Calculated properties

| Crystal | Symmetry | System | Theory | Remark | Result |
|---|---|---|---|---|---|
| amorphous InGaO_x (In/Ga = 1/5) | - | O atom (bonded to 2 In and 1 Ga; 2.89 Å from the defect) at an O vacancy holding one H (charge -1; as H on metal; the missing O was bonded to 1 In and 2 Ga; nearest metals Ga at 1.8 Å, In at 2.1 Å, Ga at 2.1 Å, Ga at 3.4 Å and Ga at 3.6 Å) | DFT (r2SCAN) | such values missed their lab check; a learned potential made the glass; metals trap two of the electrons, and in HSE06 such forms are almost never as stable as charge +1 | ¹⁷O quadrupolar coupling constant C_Q 4.37 MHz; quadrupolar asymmetry 0.43 |
| CF2 on clean tetragonal SrTiO3(001) with an outermost TiO2 layer | - | coverage 0.83 per nm², reacted: split into CF (on O and Ti) and F (on Sr and Ti), 1 C-F bond opened | RPBE-D3//r2SCAN+rVV10 | not checked against measurements; the real surface's reconstruction is left out; other products may be lower | reaction energy for chemisorption from the gas, with reaction at the surface (negative = exothermic) -3.11 eV |
| anatase TiO2 with 1 Mg for Ti and 1 W for Ti in 16 formula units | - | lowest arrangement found, stress-free, space group Pmm2 | r2SCAN+rVV10 | not checked against measurements | O-projected weight of the valence band edge 0.96; normalized projection of the CBM onto Ti atoms 0.96 |
| amorphous In-Ga-Zn oxide (In:Ga:Zn = 2:1:2) | - | O atom (bonded to 1 In, 1 Ga and 2 Zn; 3.21 Å from the defect) at an O vacancy holding one H (charge +1; as H on metal; the missing O was bonded to 2 In and 1 Ga; nearest metals In at 2.0 Å, Ga at 2.0 Å, In at 2.1 Å, Ga at 3.2 Å and Zn at 3.6 Å) | HSE06 on r2SCAN geometries | such values missed their lab check; a learned potential made the glass; includes a lasting rearrangement of the glass | ¹⁷O quadrupolar coupling constant C_Q 2.52 MHz |
| amorphous Ga-Zn oxide (Ga:Zn = 1:5) | - | Ga atom (bonded to 4 O; 3.50 Å from the defect) at interstitial H (charge -1; as H on metal; nearest metals Zn at 1.6 Å, Zn at 1.8 Å, Zn at 3.1 Å, Zn at 3.2 Å and Ga at 3.3 Å) | DFT (r2SCAN) | such values missed their lab check; a learned potential made the glass; usually not the lowest form at this charge | C_Q(⁷¹Ga) -10.0 MHz; quadrupolar asymmetry 0.23 |
| gaseous TiOCl | - | name: chlorooxotitanium | G0W0@ωB97X-D3(BJ)//ωB97X-D3(BJ) | not checked against measurements | binding energy of the occupied level numbered 1 from the HOMO, degenerate sets counted once 8.6 eV; binding energy of the occupied level numbered 2 from the HOMO, degenerate sets counted once 11.1 eV; binding energy of the occupied level numbered 3 from the HOMO, degenerate sets counted once 11.3 eV; binding energy of the occupied level numbered 4 from the HOMO, degenerate sets counted once 11.6 eV; binding energy of the occupied level numbered 5 from the HOMO, degenerate sets counted once 12.0 eV; binding energy of the occupied level numbered 6 from the HOMO, degenerate sets counted once 12.0 eV |
| bare Si(100)-p(2×2) surface with asymmetric dimers | - | one impact of a neutral 25 eV N atom, normal incidence, impact parameters 1.79 Å to top-layer Si and 0.84 Å to Si at depth 1.4 Å, slab at 0 K, depth measured from the topmost host atom, positive inward | r2SCAN molecular dynamics | one trajectory, not a mean | E_kin of the slab at 20.1 fs 2.43 eV; E_kin of the slab at 20.7 fs 4.08 eV; E_kin of the slab at 37.9 fs 8.15 eV; E_kin of the slab at 80 fs 9.30 eV; E_kin of the slab at 183.1 fs 8.44 eV; E_kin of the slab at 318.1 fs 8.41 eV |
| PtAl | P213 | free-standing 1.22 nm thick (100) film, 10 atomic layers, both faces Al/Pt-terminated and cut 0.92 Å above the next Al/Pt layer, with 4.2 F atoms/nm² adsorbed in an ordered layer on the top face, 300 K, current along the more conductive in-plane <100> axis | PBEsol on rescaled r2SCAN geometries | not checked against measurements | ballistic conductance per unit width at E − EF = -0.2 eV 5.56 G₀/nm; ballistic conductance per unit width at E − EF = -0.1 eV 3.72 G₀/nm; ballistic conductance per unit width at E − EF = +0.1 eV 4.46 G₀/nm; ballistic conductance per unit width at E − EF = +0.2 eV 4.50 G₀/nm |
| diamond (C) | - | point defect Al_C, defect charge +1, spin magnetic moment 2 μB | HSE06 (partly with r2SCAN force constants) + T-matrix | not checked against measurements; leaves out scattering by the defect's spin or reorientation; rough, as its spin state depends on the k-points | lowest frequency of resonant phonon scattering, identified from phase shifts, sharp or broad 10 THz |
| SiH3CH3(ads) → CH3(ads) + SiH3(ads) on Si-terminated MoSi2(112) (tetragonal phase) precovered with 12.1×10¹⁴ O atoms/cm² | - | lateral cell area: 1.24 nm² | r2SCAN+rVV10//rev-vdW-DF2 | the same calculation in rev-vdW-DF2 missed its lab check on clean surfaces' barriers; the surface itself rearranges; the layer has a lower arrangement that the search missed; may include a further rebuilding of the surface; only an estimate, as no saddle converged | ETS − EIS, with the adsorbed reactant as initial state 1.08 eV |
| amorphous GaZnO_x (Ga/Zn = 1/2) | - | Zn atom (bonded to 5 O; 3.86 Å from the defect) at an O vacancy holding one H (charge -1; as H on metal; the missing O was bonded to 3 Ga; nearest metals Ga at 1.5 Å, Ga at 1.9 Å, Ga at 2.0 Å, Zn at 2.5 Å and Zn at 3.4 Å) | DFT (r2SCAN) | not checked against measurements; a learned potential made the glass; it may ionize in a larger cell; metals trap two of the electrons, and in HSE06 such forms are almost never as stable as charge +1; without the cell's charged background, about 0.2 eV higher per unit of positive charge; with the core hole its sign may differ | initial-state ΔBE(Zn 1s) vs. the Zn mean in the defect-free film -0.43 eV; initial-state Zn 1s core-level binding energy shift relative to the same atom in the defect-free structure -0.31 eV |
| the reaction Ru(chd)(CO)3* → Ru(cyclo[CH2CHCHCHCHCH])(CO)3* + H* on Al-terminated RuAl(100) precovered with 6.2 CH3 per nm² | - | 1.61 nm² cell, chd: 1,3-cyclohexadiene | RPBE//rev-vdW-DF2 | the barrier may be too high, as the path starts above the reactants' lowest state; it binds differently on the clean surface | ΔETS relative to the clean surface (gas-phase reference for both) 3.96 eV |
| solid (C5H4tBu)2WCl2 | - | molecular crystal, space group P21, hypothetical packing copied from the Mo analogue | rev-vdW-DF2 | this method missed its lab check on differences between like compounds; this functional's sublimation energies depend on the pseudopotentials | static-lattice sublimation energy 146.1 kJ mol⁻¹; molar sublimation enthalpy Δ_subH_m(298 K) 140.9 kJ mol⁻¹; cohesive energy of the crystal relative to unrelaxed molecules 167.5 kJ mol⁻¹; single-molecule energy change on optimisation in vacuo from the solid-state geometry -21.4 kJ mol⁻¹ |
| metathesis reaction BHBr2 + AlH3 → BH2Br + AlH2Br in the gas phase | - | - | ωB97X-D3(BJ) | - | entropy of reaction at 298 K and 1 bar 12.0 J/(mol K); ΔZPE_rxn 6.5 kJ mol⁻¹ |
| bilayer with SnSe2 below and ZrSSe above, AbC BaC stacking, ZrSSe layered Se-Zr-S from the bottom | - | stacking listed bottom to top, anions in uppercase, layers strained to a common in-plane lattice constant | HSE06 on r2SCAN+rVV10 geometries | not checked against measurements | calculated band gap Eg 1.41 eV |
| diamond-cubic Ge | Fd-3m | interstitial Zn, at the measured lattice, charge +1, spin 1/2, about Td symmetry, nucleus: Ge with 4 Ge at 2.44 to 2.45 Å, 5.02 Å from the atom with the most spin, mean of 4 alike | hybrid DFT (HSE06) | probably depends on the cell's size; the isotropic part lacks core polarization | isotropic hyperfine coupling A_iso of the ⁷³Ge nucleus -34.1 MHz; ⁷³Ge anisotropic hf coupling A_aniso (A∥ = A_iso + 2A_aniso) -2.84 MHz |
| the reaction IrCp(CO)* → Ir(CO)* + (Cp)* on Ir(211) | - | - | harmonic transition-state theory on optB88-vdW//rev-vdW-DF2 | the same calculation in rev-vdW-DF2 missed its lab check on barriers; the barrier may be far too high, as the top wasn't joined to the reactant; no saddle, as the path falls straight to the products | log10 of the site-normalized backward rate constant in s⁻¹ at unit coverages, 300 °C 5.7 |
| Os2Al3 | I4/mmm | free-standing 1.1 nm thick (110) film, 5 atomic layers, 300 K, current along [1-10] | RPBE on rescaled r2SCAN geometries | not checked against measurements | width-normalised Sharvin conductance GSh/W 7.86 G₀/nm; ballistic conductance per unit area 0.548 ×10¹⁵ S/m²; area-normalized ballistic conductance relative to bulk 0.984; relative conductivity σ/σ_bulk (constant-τ approximation, same τ for both) 0.561 |
| polar orthorhombic (Pca21) ZrO2 with Gd on 12.5% of the cation sites and compensating vacancies on 3.12% of the O sites | - | (001) film at +2% biaxial strain, one quasi-random Zr28Gd4O62 cell, single domain, axis 1 the long one and 3 along the polarization as counted from fluorite | DFT (PBEsol) | not checked against measurements; a more distorted form of the stress-free polar phase is lower | d33,f (clamped film, out-of-plane) -5.49 pm/V |
| reaction Zr(CH2)(CH3)Cp2* → Zr(CH3)Cp2* + CH2* on Si-terminated ZrSi2(021) (axes c < a < b) | - | - | rev-vdW-DF2 | this method missed its lab check | ETS − EIS, with the adsorbed reactant as initial state 0.45 eV |
| bare WC(0001), ending in W | - | ordered monolayer of the carboxylic acid C5H10O2 (R-COOH → RCOO* + ½ H2, R = butyl), coverage 4.55 molecules nm⁻², 1 per surface cell | rev-vdW-DF2 | this kind of calculation missed its lab check; such changes were mostly too negative; a carboxylate has bent over, and binds through its carbon too | WF shift vs. uncoated substrate -0.72 eV |
| gaseous GaCpCl2 | - | name: dichloro(cyclopentadienyl)gallium | G0W0@ωB97X-D3(BJ)//ωB97X-D3(BJ) | not checked against measurements | binding energy of the occupied level numbered 14 from the HOMO, degenerate sets counted once 23.0 eV; binding energy of the occupied level numbered 15 from the HOMO, degenerate sets counted once 24.5 eV; binding energy of the occupied level numbered 16 from the HOMO, degenerate sets counted once 27.1 eV; binding energy of the occupied level numbered 17 from the HOMO, degenerate sets counted once 27.2 eV; binding energy of the occupied level numbered 18 from the HOMO, degenerate sets counted once 27.3 eV; binding energy of the occupied level numbered 19 from the HOMO, degenerate sets counted once 27.6 eV |
| baddeleyite-type HfO2 | - | point defect As_O, O site with CN = 3, charge q = +5, As off-site after optimization, akin to a close interstitial–vacancy pair, carrier scattering excluded, defect conc. 1E20/cm³, unit cell with a < b < c | HSE06 (partly with r2SCAN force constants) + T-matrix and Boltzmann transport | the same calculation in r2SCAN missed its lab check on dopants that give free carriers; the defect's scattering is probably a little low; the host's anharmonic force constants fit less well than usual | κL along a at room temperature 8.85 W m-1 K-1; phonon thermal conductivity in the b direction at room temperature 8.91 W m-1 K-1; lattice thermal conductivity perpendicular to the ab plane at room temperature 7.74 W m-1 K-1 |
| hexagonal NTa | P-6m2 | indium impurity atoms dissolved, chemical-potential range limited by precipitation of the pure elements or by vacancies forming spontaneously, without other compounds as competing phases | PBEsol on r2SCAN geometries | the same calculation in r2SCAN missed its lab check; may not be converged with the cell's size; this route is in doubt | equilibrium Ea for N-vacancy-assisted diffusion from the ground-state site, Ta-rich 10.89 eV; equilibrium Ea for N-vacancy-assisted diffusion from the ground-state site, N-rich 18.90 eV |